Simulation summary

Calculations on a Pd dopant on an Al site in cubic Al3As4In (#215) (atomically ordered alloy) with G0W0@r2SCAN + r2SCAN relaxation energies (remark: less sure for a partly filled d or f shell; may be too deep; not converged with the cell's size; not checked against measurements) yield a (+/0) CTL above the VBM of 0.55 eV. Calculations on diffusion of interstitial Cu in sinoite (N2OSi2) (path: the lowest for long-range travel along one line, charge 0) with GGA-PBEsol (remark: not checked against measurements) yield an Em of 0.24 eV and a pressure derivative of the migration barrier, dE_m/dP of 0.4 Å³. With HSE06 on r2SCAN geometries, we obtain for an O atom (bonded to 1 Ga and 3 Zn; 3.95 Å from the defect) at an O vacancy with one H 4.0 Å away (charge -1; as H on metal; the missing O was bonded to 2 Ga and 2 Zn; the metals nearest to the vacant site are Ga at 1.3 Å, Zn at 1.8 Å, Zn at 2.0 Å, Zn at 3.1 Å and Ga at 3.6 Å) in a-InGaZnO (In:Ga:Zn = 1:3:6) (remark: such values missed their lab check; a learned potential made the glass; metals trap two of the electrons, and in HSE06 such forms are almost never as stable as charge +1; includes a lasting rearrangement of the glass) a ¹⁷O C_Q of -2.83 MHz. Calculations on the reaction Cu* + Cl* + TMEDA(g) → Cu vacancy + CuCl(TMEDA)(g) (TMEDA = tetramethylethylenediamine) at a top Cu atom (originally bonded to 3 Cl) on CuCl(110) (1.60 nm² cell) with rev-vdW-DF2//r2SCAN+rVV10 (remark: not checked against measurements; the whole slab distorted, so it may not be the real surface) yield an overall reaction energy, normalised to the number of atoms removed of 0.48 eV. Calculations on H interstitial near the o-Hf0.5Zr0.5O2(100)/a-Al2O3 interface (site in a-Al2O3 at 1.4 Å from interface no. 1, bound to 1 O in the +1 state and to 1 Hf plus 1 Zr in the -1 state) with HSE (remark: one site in one model; the H stays a proton, with its electrons on the stack's own atoms) yield a total spin magnetization in charge state 0 of 1 Bohr magnetons, a distance from the H atom to its nearest bonded neighbor, O, in the 0 charge state of 0.997 Å, an IAO partial charge on H (charge state 0) of 0.39 e and a largest atomic Hirshfeld spin population, on Zr, charge state 0 of 0.40 Bohr magnetons. With DD-PBE0 on HSE06 geometries, we obtain for a S dopant on a C site neighboring a Si monovacancy in 4H-CSi (4H polytype, charge 0, spin 1, on the hexagonal site of C and the hexagonal site of Si, about Cs symmetry, nucleus: S with 3 Si at 2.16 to 2.17 Å, part of the defect, 3.04 Å from the atom with the most spin) (remark: the isotropic part lacks core polarization) an isotropic ³³S hyperfine constant of -7.02 MHz and a b(³³S) [A∥ = a + 2b] of 0.18 MHz. Calculations on a Ga atom (bonded to 4 O; to 5 O without the defect; 2.41 Å from the defect) at an O vacancy (charge +2; the missing O was bonded to 3 In and 1 Ga; nearest metals In at 2.3 Å, Ga at 2.4 Å, In at 2.6 Å, In at 2.8 Å and In at 3.8 Å) in a-InGaO (In:Ga = 1:1) with HSE06 on r2SCAN geometries (remark: such values missed their lab check; a learned potential made the glass) yield a ⁷¹Ga C_Q of 24.7 MHz. With r2SCAN ΔSCF on r2SCAN+rVV10 geometries, we obtain for a C atom (bonded to 2 H, C and Al, and to Zr of the surface) of intact adsorbed AlEt3 on clean monoclinic ZrO2(-111) surface (adsorbed at a surface density of 0.75 × 10¹⁴ per cm²) (remark: not checked against measurements) a carbon 1s core-electron binding energy shift (ΔCEBE) from C bonded to 2 H, C and Al in an isolated Al(C₂H₅)₃ molecule of -0.77 eV, an initial-state C 1s binding-energy shift with respect to C bonded to 2 H, C and Al in the gas-phase AlEt3 molecule of 0.62 eV and a final-state part of the C 1s CLS vs. C bonded to 2 H, C and Al in gas-phase triethylaluminum of -1.39 eV. With RPBE ΔSCF on r2SCAN+rVV10 geometries, we obtain for a surface Co atom (bonded to H and 9 Co; level with the adsorbate-free surface's top heavy atom; one of 2 alike) beside the adsorbed product of the step H2O → OH* + H* (H2O dissociates at a bond to H) on bare Co(0001) (coverage 1.19 per nm²) (remark: its calibration, in a metal, may not carry over; the product may have lower forms; about the mean of a spin-split line) a Co 2p3/2 core-level binding energy (CLBE, Fermi-level reference, aligned to one measured peak) of 778.13 eV. With PBEsol on r2SCAN geometries, we obtain for a Pt dopant on a N site in tetragonal N5Ta4 (#87) (lowest-energy inequivalent site) (remark: not checked against measurements) a solution energy of Pt relative to bulk Pt and N2 of 3.90 eV. With B3LYP-D4/C-PCM, we obtain for intermediate no. 3 in the aqueous H3PO4 reaction that cleaves the Ta-O bond of TaO(OH)2-OTaO(OH)2, a Ta2O5 cluster model (4 further explicit waters, etchant at 1 mol/L, a path on which the metal first binds the new group; at this point: with the bond whole and a new group other than water on the metal) a distance between the central Ta and the leaving O of 2.128 Å. Calculations on OH adsorbed on bare WC(0001), ending in W (coverage 1.14 per nm², intact) with vdW-DF2 (remark: at best metastable, as a reacted form is lower in r2SCAN+rVV10) yield a shortest bond length between an O atom of the adsorbate and an W atom of the surface of 2.23 Å. With r2SCAN ΔSCF on r2SCAN+rVV10 geometries, we obtain for a C atom (in C4H13N2Si; bonded to 3 H and N; C-N 1.45 Å) of reacted SiH(NMe2)3 (split into C4H13N2Si (on Si) and C2H6N (on Si)) on clean Si(100)-p(2×2) with buckled dimers (adsorbed at a surface density of 0.85 × 10¹⁴ per cm²) (remark: not checked against measurements; other products may be lower) a C 1s core-electron binding energy shift (ΔCEBE) from C attached to 3 H and one N in gaseous (Me2N)3SiH of -0.12 eV. With r2SCAN molecular dynamics, we obtain for one impact of a neutral 25 eV Ar atom on free monolayer of h-BN (incident along the normal, on a line that passes 0.71 Å from B at the top and 0.73 Å from N at the top, slab at 0 K) (remark: one trajectory, not a mean) an end-of-run kinetic energy of the non-escaping atoms at t = 192 fs of 11.04 eV, a ΔE_pot at end of run (192 fs) of 11.03 eV and an energy dissipated by the damping representing the surrounding solid by the end of the 192 fs run of 1.98 eV. Calculations on an O atom (neighbours Ga at 1.79 Å (which has 4 O), Zn at 2.02 Å (4 O), In at 2.10 Å (6 O)) in low-density amorphous InGaZnO4 (5.53 g/cm³) (quenched, defect-free, sample ID 8, 1 eV broadening applied, energy calibrant: measured ZnO peak) with LAK with a full core hole on r2SCAN geometries (remark: not checked against measurements; a learned potential made the glass) yield a X-ray absorption cross-section σ at O K-edge peak 1 of 3 of 1.07 Mb, a X-ray absorption cross-section σ at the 2nd of 3 O K-edge peaks of 0.74 Mb and an oxygen K-edge X-ray absorption cross section at peak 3 of 3 of 0.37 Mb. Calculations on an N atom (in C6H18N3Ti; bonded to 2 C and Ti, and to Pd of the surface; one of 2 alike) of the adsorbed product of the step Ti(NMe2)4 → Ti(NMe2)3* + NMe2* on Pd(111) (clean surface) (adsorbed at a surface density of 0.95 × 10¹⁴ per cm²) with RPBE ΔSCF on r2SCAN+rVV10 geometries (remark: its lab check passed, but had no case like this; the product may have lower forms) yield a N 1s core-level binding energy (CLBE, Fermi-level reference, aligned to one measured peak) of 398.09 eV.